Computed values

Crystal; Space group; Case; Functional; Result; experiment
zinc-blende ZnSe; F-43m; -; r2SCAN+rVV10; "shear modulus 30 GPa; Young's modulus 78 GPa"; shear modulus 29.1 GPa, Young's modulus 71 GPa (Kodak Irtran 4)
tetragonal scandium carbide ScC; I4/mmm, no. 139; -; r²SCAN; volume 14 Å³ per atom; -
orthorhombic lithium manganese iron oxide LiMnFeO₄; Imma, no. 74; (110) facet; r2SCAN+U; ionization potential 5.8 eV; -
tetragonal Li₂CdGeSe₄; I4̄, no. 82; (112) facet; r²SCAN; surface energy 0.5 J/m²; -
monoclinic MgFeGe₂O₆; C2/c, no. 15; -; r2SCAN+U; formation energy -2.1 eV per atom; -
Na2BO2(OH); Pnma; -; r²SCAN; "density 2.41 g/cm³; energy above competing phases -18 meV/atom; cohesive energy 4.78 eV/atom"; -
rhombohedral strontium cerium nitride SrCeN₂; R3̄m, no. 166; -; HSE06; "bulk modulus in HSE06 132 GPa; shear modulus in HSE06 67 GPa; Young's modulus in HSE06 172 GPa"; -
tetragonal thallium copper manganese sulfide TlCuMnS₂; I4̄m2, no. 119; -; r²SCAN; volume 21 Å³ per atom; -
NbNi; Cmcm; -; r²SCAN; net magnetic moment 0.0 μB per atom; -
Pt3Pb2Se2; Cmcm; -; r2SCAN+rVV10; "shear modulus 17 GPa; Young's modulus 48 GPa"; -
cubic thallium uranium oxide TlUO₃; Pm3̄m, no. 221; -; r²SCAN; net magnetic moment 0.0 μB per atom; -
orthorhombic cesium palladium arsenide Cs₂PdAs₂; Cmcm, no. 63; temperature: 300; r2SCAN+rVV10; lattice thermal conductivity along c at 300 K by the Boltzmann equation in r2SCAN 1.00 W/(m K); -
orthorhombic Al₂SiTe; Pna2₁, no. 33; -; r²SCAN; net magnetic moment 0.0 μB per atom; -
Ge2Te3; P-31m; -; rev-vdW-DF2; volume 32 Å³ per atom; -
rhombohedral zinc manganese selenide ZnMnSe₂; R3m, no. 160; (112̄0) facet; r²SCAN; surface energy 0.5 J/m²; -
orthorhombic praseodymium palladium phosphide Pr₂Pd₃P₄; C222, no. 21; -; r²SCAN; "shear modulus 61 GPa; Young's modulus 157 GPa"; -